First-principles data

calcium ruthenium arsenide CaRu2As2 (I4/mmm); r2SCAN meta-GGA; free-carrier plasma frequency 3.8 eV; root mean square electron velocity on the Fermi surface 0.61 ×10⁶ m/s; ħω_ln 15 meV; root-mean-square phonon energy ħω_2 weighted by electron–phonon coupling 19 meV; λ⟨ω²⟩ 96 meV²; λ-weighted median phonon energy 15 meV
half-Heusler BiCuMg; PBEsol with spin–orbit coupling; free-carrier plasma frequency 3.4 eV; root mean square electron velocity on the Fermi surface 0.73 ×10⁶ m/s; ħω_ln 10 meV; root-mean-square phonon energy ħω_2 weighted by electron–phonon coupling 14 meV; λ⟨ω²⟩ 34 meV²; λ-weighted median phonon energy 9.2 meV
scandium indium nitride Sc2In2N (R-3m); r2SCAN meta-GGA; plasma energy ħω_p along a 5.9 eV; plasma energy along the c axis 2.5 eV
Y-Pt-Ga compound Y4PtGa12 (Im-3m); r2SCAN meta-GGA; free-carrier plasma frequency 3.6 eV; root mean square electron velocity on the Fermi surface 0.64 ×10⁶ m/s; ħω_ln 14 meV; root-mean-square phonon energy ħω_2 weighted by electron–phonon coupling 17 meV; λ⟨ω²⟩ 96 meV²; λ-weighted median phonon energy 16 meV
CdCu2 Laves phase (P63/mmc); r2SCAN meta-GGA; free-carrier plasma frequency 7.0 eV; root mean square electron velocity on the Fermi surface 0.89 ×10⁶ m/s; electronic density of states N(EF) for both spin directions 0.34 per eV per atom; electron–phonon coupling constant λ 0.29; transport e-ph coupling strength (λtr) 0.29; energy below which phonons contribute 50% of the transport coupling constant λtr 12 meV
ZrNbB4 (P6/mmm); r2SCAN meta-GGA; plasma energy ħω_p along a 7.2 eV; plasma energy along the c axis 6.6 eV
Hf-Ni-Au compound HfNiAu (I4mm); r2SCAN meta-GGA; free-carrier plasma frequency 4.4 eV; root mean square electron velocity on the Fermi surface 0.59 ×10⁶ m/s; ħω_ln 13 meV; root-mean-square phonon energy ħω_2 weighted by electron–phonon coupling 15 meV; λ⟨ω²⟩ 50 meV²; λ-weighted median phonon energy 15 meV
LaPt2Zn2 (I4/mmm); PBEsol with spin–orbit coupling; free-carrier plasma frequency 4.7 eV; root mean square electron velocity on the Fermi surface 0.62 ×10⁶ m/s; electronic density of states N(EF) for both spin directions 0.42 per eV per atom; electron–phonon coupling constant λ 0.50; transport e-ph coupling strength (λtr) 0.48; energy below which phonons contribute 50% of the transport coupling constant λtr 6.5 meV
lithium lanthanum germanide LiLaGe2 (Pnma); r2SCAN meta-GGA; free-carrier plasma frequency 2.0 eV; root mean square electron velocity on the Fermi surface 0.38 ×10⁶ m/s; ħω_ln 15 meV; root-mean-square phonon energy ħω_2 weighted by electron–phonon coupling 19 meV; λ⟨ω²⟩ 99 meV²; λ-weighted median phonon energy 15 meV
Sc-Mg-Cu compound Sc3MgCu2 (P4/mmm); r2SCAN meta-GGA; plasma energy ħω_p along a 4.4 eV; plasma energy along the c axis 3.7 eV
eta-Zn2Mg (P63/mmc); r2SCAN meta-GGA; free-carrier plasma frequency 5.3 eV; root mean square electron velocity on the Fermi surface 0.86 ×10⁶ m/s; electronic density of states N(EF) for both spin directions 0.23 per eV per atom; electron–phonon coupling constant λ 0.31; transport e-ph coupling strength (λtr) 0.30; energy below which phonons contribute 50% of the transport coupling constant λtr 16 meV
La-Ni-In compound LaNi2In (Pmma); r2SCAN meta-GGA; free-carrier plasma frequency 3.6 eV; root mean square electron velocity on the Fermi surface 0.44 ×10⁶ m/s; electronic density of states N(EF) for both spin directions 0.50 per eV per atom; electron–phonon coupling constant λ 0.39; transport e-ph coupling strength (λtr) 0.37; energy below which phonons contribute 50% of the transport coupling constant λtr 11 meV
Sc4P3Se (Cmmm); r2SCAN meta-GGA; plasma energy ħω_p along a 3.9 eV; b-axis plasma energy 4.0 eV; plasma energy along the c axis 4.1 eV
La-Pt compound LaPt5 (P6/mmm); r2SCAN meta-GGA; plasma energy ħω_p along a 4.2 eV; plasma energy along the c axis 6.2 eV
strontium rhodium boride Sr2Rh5B4 (Fmmm); r2SCAN meta-GGA; free-carrier plasma frequency 3.3 eV; root mean square electron velocity on the Fermi surface 0.38 ×10⁶ m/s; electronic density of states N(EF) for both spin directions 0.43 per eV per atom; electron–phonon coupling constant λ 0.65; transport e-ph coupling strength (λtr) 0.53; energy below which phonons contribute 50% of the transport coupling constant λtr 23 meV
Co3Al3Si4 (Im-3m); r2SCAN meta-GGA; free-carrier plasma frequency 3.4 eV; root mean square electron velocity on the Fermi surface 0.49 ×10⁶ m/s; electronic density of states N(EF) for both spin directions 0.24 per eV per atom; electron–phonon coupling constant λ 0.31; transport e-ph coupling strength (λtr) 0.33; energy below which phonons contribute 50% of the transport coupling constant λtr 25 meV
Er-Mg-Ru compound Er2Mg3Ru (P4/mmm); r2SCAN meta-GGA; free-carrier plasma frequency 4.9 eV; root mean square electron velocity on the Fermi surface 0.73 ×10⁶ m/s; electronic density of states N(EF) for both spin directions 0.40 per eV per atom; electron–phonon coupling constant λ 0.22; transport e-ph coupling strength (λtr) 0.20; energy below which phonons contribute 50% of the transport coupling constant λtr 18 meV
scandium silicide Sc3Si5 (Fdd2); r2SCAN meta-GGA; plasma energy ħω_p along a 3.1 eV; b-axis plasma energy 3.8 eV; plasma energy along the c axis 2.7 eV
erbium cobalt carbide ErCoC2 (Amm2); r2SCAN meta-GGA; plasma energy ħω_p along a 2.5 eV; b-axis plasma energy 2.0 eV; plasma energy along the c axis 2.1 eV
yttrium bismuth antimonide Y2BiSb (R-3m); PBEsol with spin–orbit coupling; free-carrier plasma frequency 2.7 eV; root mean square electron velocity on the Fermi surface 0.69 ×10⁶ m/s; ħω_ln 14 meV; root-mean-square phonon energy ħω_2 weighted by electron–phonon coupling 16 meV; λ⟨ω²⟩ 33 meV²; λ-weighted median phonon energy 19 meV
zirconium aluminum carbide ZrAl4C4 (P-3m1); r2SCAN meta-GGA; plasma energy ħω_p along a 2.2 eV; plasma energy along the c axis 0.28 eV
Nb5Ge3B (P63/mcm); r2SCAN meta-GGA; free-carrier plasma frequency 3.6 eV; root mean square electron velocity on the Fermi surface 0.38 ×10⁶ m/s; ħω_ln 22 meV; root-mean-square phonon energy ħω_2 weighted by electron–phonon coupling 28 meV; λ⟨ω²⟩ 420 meV²; λ-weighted median phonon energy 20 meV
manganese cobalt germanide MnCoGe (P3m1); DFT (PBEsol); Drude plasma frequency for carriers of each spin separately 2.1 eV; DOS at EF per spin channel 0.38 per eV per atom; λe-ph (spin-up and spin-down carriers, each) 0.47; electron–phonon transport coupling constant λtr for carriers of either spin 0.40
Ca2Zn3Ga (Cm); r2SCAN meta-GGA; free-carrier plasma frequency 4.2 eV; root mean square electron velocity on the Fermi surface 0.62 ×10⁶ m/s; ħω_ln 13 meV; root-mean-square phonon energy ħω_2 weighted by electron–phonon coupling 15 meV; λ⟨ω²⟩ 76 meV²; λ-weighted median phonon energy 13 meV